According to r2SCAN, CrMn2Ni (space group P4/mmm) has an average Bader volume of Cr of 13.0 Å^3, an average Bader volume of Mn of 12.6 Å^3 and an average Bader volume of Ni of 14.1 Å^3.
At the r2SCAN level, K3Na4Si3(BF4)F18 (space group Imm2) shows an average Bader volume of K of 19.3 Å^3, an average Bader volume of Na of 8.2 Å^3, an average Bader volume of Si of 2.3 Å^3, an average Bader volume of B of 1.0 Å^3 and an average Bader volume of F of 14.9 Å^3.
At the r2SCAN level, Sr2PdCuAs4 (space group Amm2) shows an average Bader volume of Sr of 18.9 Å^3, an average Bader volume of Pd of 20.0 Å^3, an average Bader volume of Cu of 14.6 Å^3 and an average Bader volume of As of 25.2 Å^3.
According to r2SCAN, Fe2Ga (space group P-62m) has an average Bader volume of Fe of 12.2 Å^3 and an average Bader volume of Ga of 13.4 Å^3.
At the r2SCAN level, Ba3Pt8Cu (space group R3m) shows an average Bader volume of Ba of 21.3 Å^3, an average Bader volume of Pt of 20.5 Å^3 and an average Bader volume of Cu of 15.4 Å^3.
According to r2SCAN, RbK2VO4 (space group I-42m) has an average Bader volume of Rb of 27.6 Å^3, an average Bader volume of K of 20.3 Å^3, an average Bader volume of V of 7.7 Å^3 and an average Bader volume of O of 19.3 Å^3.
According to r2SCAN, BaPd2SnAs (space group I4/mmm) has an average Bader volume of Ba of 25.0 Å^3, an average Bader volume of Pd of 21.7 Å^3, an average Bader volume of Sn of 23.2 Å^3 and an average Bader volume of As of 21.3 Å^3.
At the r²SCAN+U level, Sr2Ca6Mn8O23 (space group Pmm2) shows an average Bader volume of Sr of 15.0 Å^3, an average Bader volume of Ca of 11.4 Å^3, an average Bader volume of Mn of 7.1 Å^3 and an average Bader volume of O of 11.8 Å^3.
At the r²SCAN+U level, Ag2Co2GeO6 (space group C2/m) shows an average Bader volume of Ag of 18.0 Å^3, an average Bader volume of Co of 7.1 Å^3, an average Bader volume of Ge of 6.2 Å^3 and an average Bader volume of O of 11.0 Å^3.
At the r2SCAN level, PdVS2 (space group R-3m) shows an average Bader volume of Pd of 20.1 Å^3, an average Bader volume of V of 8.6 Å^3 and an average Bader volume of S of 18.5 Å^3.
At the r2SCAN level, Zr5MnSb3 (space group P-62m) shows an average Bader volume of Zr of 16.8 Å^3, an average Bader volume of Mn of 18.7 Å^3 and an average Bader volume of Sb of 29.3 Å^3.
According to r2SCAN, AcRu2B2 (space group Fddd) has an average Bader volume of Ac of 22.8 Å^3, an average Bader volume of Ru of 17.7 Å^3 and an average Bader volume of B of 10.2 Å^3.
According to r2SCAN, Ag3Bi3GeS8 (space group R-3m) has an average Bader volume of Ag of 18.9 Å^3, an average Bader volume of Bi of 22.5 Å^3, an average Bader volume of Ge of 11.5 Å^3 and an average Bader volume of S of 25.4 Å^3.
According to r2SCAN, VCo5Ga2 (space group I4/mmm) has an average Bader volume of V of 9.3 Å^3, an average Bader volume of Co of 11.9 Å^3 and an average Bader volume of Ga of 12.1 Å^3.
At the r2SCAN level, Ba3GaSb2O9 (space group P-3m1) shows an average Bader volume of Ba of 21.3 Å^3, an average Bader volume of Ga of 7.5 Å^3, an average Bader volume of Sb of 10.0 Å^3 and an average Bader volume of O of 12.8 Å^3.
According to r2SCAN, Sc5Ga4Al (space group P4/mmm) has an average Bader volume of Sc of 12.3 Å^3, an average Bader volume of Ga of 25.0 Å^3 and an average Bader volume of Al of 25.4 Å^3.
At the r2SCAN level, Mn6FeZnN2 (space group P4/mmm) shows an average Bader volume of Mn of 12.3 Å^3, an average Bader volume of Fe of 12.2 Å^3, an average Bader volume of Zn of 16.8 Å^3 and an average Bader volume of N of 9.4 Å^3.
At the r²SCAN+rVV10 level, Fe2Se (space group Cmcm) shows an average Bader volume of Fe of 12.0 Å^3 and an average Bader volume of Se of 26.2 Å^3.
According to r2SCAN, AlRu2O6 (space group P321) has an average Bader volume of Al of 3.1 Å^3, an average Bader volume of Ru of 10.2 Å^3 and an average Bader volume of O of 10.8 Å^3.
According to r2SCAN, Zr4Fe3Rh (space group Pmmm) has an average Bader volume of Zr of 14.4 Å^3, an average Bader volume of Fe of 18.3 Å^3 and an average Bader volume of Rh of 22.2 Å^3.
At the r2SCAN level, VMnIr6 (space group P4/mmm) shows an average Bader volume of V of 8.4 Å^3, an average Bader volume of Mn of 9.0 Å^3 and an average Bader volume of Ir of 15.6 Å^3.
At the r2SCAN level, Mg3Fe2Ga (space group Fd-3m) shows an average Bader volume of Mg of 9.0 Å^3, an average Bader volume of Fe of 27.9 Å^3 and an average Bader volume of Ga of 21.1 Å^3.
According to r2SCAN, ZrRhIn2 (space group Cmcm) has an average Bader volume of Zr of 16.2 Å^3, an average Bader volume of Rh of 21.4 Å^3 and an average Bader volume of In of 21.3 Å^3.
At the r2SCAN level, Pd4Pt4Bi (space group I4/mmm) shows an average Bader volume of Pd of 14.9 Å^3, an average Bader volume of Pt of 16.8 Å^3 and an average Bader volume of Bi of 17.0 Å^3.
At the r2SCAN level, Sr4Pd2Al3 (space group C2/m) shows an average Bader volume of Sr of 25.8 Å^3, an average Bader volume of Pd of 34.7 Å^3 and an average Bader volume of Al of 27.8 Å^3.
At the r2SCAN level, Hf5B6 (space group Cmmm) shows an average Bader volume of Hf of 13.4 Å^3 and an average Bader volume of B of 11.0 Å^3.
At the r2SCAN level, TiS (titanium monosulfide) (space group P-6m2) shows an average Bader volume of Ti of 10.7 Å^3 and an average Bader volume of S of 18.9 Å^3.
According to r2SCAN, Ba4Pd3Zn (space group Pmm2) has an average Bader volume of Ba of 31.3 Å^3, an average Bader volume of Pd of 33.8 Å^3 and an average Bader volume of Zn of 30.1 Å^3.
According to r²SCAN+rVV10, Ba3Nb2S9 (space group P21/c) has an average Bader volume of Ba of 26.4 Å^3, an average Bader volume of Nb of 12.2 Å^3 and an average Bader volume of S of 27.8 Å^3.
At the r²SCAN+U+rVV10 level, Cu3BrCl3 (space group P63/m) shows an average Bader volume of Cu of 14.3 Å^3, an average Bader volume of Br of 32.2 Å^3 and an average Bader volume of Cl of 28.5 Å^3.
At the r2SCAN level, Sc2Mn4Ni3C3 (space group C2/c) shows an average Bader volume of Sc of 9.9 Å^3, an average Bader volume of Mn of 9.8 Å^3, an average Bader volume of Ni of 15.2 Å^3 and an average Bader volume of C of 10.4 Å^3.
According to r2SCAN, HfTi4Os (space group C2/m) has an average Bader volume of Hf of 18.1 Å^3, an average Bader volume of Ti of 13.7 Å^3 and an average Bader volume of Os of 29.7 Å^3.